Computed values

[harmonic transition-state theory on optB88-vdW//rev-vdW-DF2] the reaction Cu(P(CH3)3)(acac)* → Cu(P(CH3)3)* + acac* on Al-terminated θ-CuAl2(001) precovered with 5.5 CH3 per nm², 1.83 nm² cell, acac: acetylacetonate (remark: the same calculation in rev-vdW-DF2 missed its lab check on clean surfaces' barriers; the surface itself rearranges; the layer rearranges into a higher form than its reference, and a lower one may exist; only an estimate, as no saddle converged; may be too fast, as any rise to the separated fragments isn't counted): log10 of the reactive sticking coefficient at 300 °C, neglecting site blocking by the layer = 0.0
[LAK on r²SCAN geometries] amorphous mixed oxide of indium, gallium and zinc in the atomic proportions 3:2:1, H atom (neighbours Ga at 1.76 Å (which has 4 O), In at 1.84 Å (5 O); nearest O at 2.30 and 2.33 Å) at an O vacancy with one H 3.4 Å away (charge 0; as H on metal; the missing O was bonded to 2 In and 2 Ga; the metals nearest to the vacant site are Ga at 1.9 Å, In at 2.0 Å, Zn at 2.2 Å, Ga at 2.9 Å and Zn at 3.7 Å) (remark: not checked against measurements; a learned potential made the glass; this form is never the stable one in HSE06): A_iso(¹H) = 23.8 MHz, weakest principal hyperfine coupling to the hydrogen-1 nucleus = 22.0 MHz, principal value of A(¹H) with the second-largest magnitude = 22.7 MHz, ¹H A-tensor principal value (largest by absolute value) = 26.6 MHz
[PBEsol] rutile-type TiO₂ with 1 Lu on the Ti sublattice and 1 F on the O sublattice per 16-formula-unit cell, most stable arrangement identified, unstressed, Cm (No. 8), ideal rutile frame with a ≤ b, mechanically clamped monodomain at 0 K (remark: the same calculation in r2SCAN+rVV10 missed its lab check; the rutile cell can't hold a distortion that may lower it; seems to include a switch that may be irreversible; the cell is polar, so this may be a frozen ferroelectric's response; undoped rutile TiO2 comes out much too soft): c-axis large-signal dielectric constant κ for a ±1 MV/cm field swing = 389, change in c-axis polarization on applying 1 MV/cm along c with the stiffer polarity = 32.20 μC/cm2, stored energy per unit volume at 1 MV/cm applied along c in the stiffer sense = 6.90 J/cm³, ΔPc at 1 MV/cm (E ∥ c, softer sense) = 36.52 μC/cm2, volumetric energy density stored on charging to 1 MV/cm along c with the softer bias polarity = 7.54 J/cm³
[TASK] interstitial O near the interface of HfO2/SiO2 on Si(110), 0.9 Å into the amorphous SiO2 from interface 3, the second interface of SiO2 with HfO2, bonded to 1 Hf + 1 O + 1 Si at charge 0, bonded to 1 Hf + 1 Si at charge -2 (remark: one site in one model; shallow levels aren't counted; includes a wider rearrangement of the stack): q for all EF within the Si band gap = -2 e